Calculated properties

Compound & Symmetry & Theory & Computed band gap [eV] \\
\hline
tetragonal HgCa$_{3}$O$_{4}$ & P4/mmm & HSE06@PBE & 1.21 \\